With DFT (PBE), we obtain for Si3Ge5 [P-43m] a highest phonon frequency at q = 0 for the cell used in the calculation of 392.9 cm-1.
Calculations on a C atom occupying a N lattice site (C_N) (site 1 of 2) in phenacite-type Ge3N4 (x_C = 6.25%) with DFT (PBEsol) yield a unit-cell edge length a of 8.130 Å, a unit cell dimension c of 3.113 Å, a ⟨dNN⟩ (dopant site, 3-fold coordination) of 1.900 Å and a relative change in volume per atom of 1.062 %.
With DFT (PBEsol), we obtain for a substitutional Ag dopant (Ag_Mg) in alpha-Mg (site fraction 1/36) (remark: doubtful) a substitution energy of -0.25 eV.
With rVV10, we obtain for TaMoN2 [P-6] (remark: doubtful: the average over energy may be far from the value at the Fermi level itself, and can even change the other way) a density of electronic states g(E) within roughly 0.4 eV on either side of the Fermi level of 0.457 states/eV per atom.
With DFT (PBE), we obtain for the (100) surface of CrTaO4 [Cmmm] (9.8 Å film) a surface formation energy of 1.59 J m-2.
With PET-OMat-S (machine-learned potential), we obtain for trigonal LiAg2 [P-3m1, No. 164] a bulk elastic modulus of 57 GPa.
With DFT (PBEsol), we obtain for the (110) surface of Rb4HCl3 [P4/mmm] (12.9 Å film) a surface formation energy of 0.10 J m-2.
With DFT (PBEsol), we obtain for orthorhombic NiPtGeSi [Pmn2_1, No. 31] a volume per atom of 14.1 A^3/atom.
Calculations on a 2D sheet of SbN with DFT (PBE) yield an electron affinity (EA) of 3.07 eV.
Calculations on a 2D sheet of BiSc3Se2Te4 with DFT (PBE) yield an E_form of -1.07 eV per atom.
With r2SCAN+D3(BJ)-ATM, we obtain for an O atom occupying a N lattice site (O_N) (site 1 of 6) in trigonal YAl3In2N6 [P3m1, No. 156] (site fraction 1/24) (remark: doubtful) a net spin magnetic moment per cell of 0.000 μ_B and a maximum site-projected spin moment of 0.000 μ_B.
Measurements on In (phase not stated) find a mean surface energy of 0.674 J/m² (high temperature, printed temperature unit doubtful). Calculations on cubic In (111) [Im-3m, No. 229] (4.3 Å thick film) with PET-MAD-S 1.6 (machine-learned potential) yield a surface formation energy of 0.48 J m-2.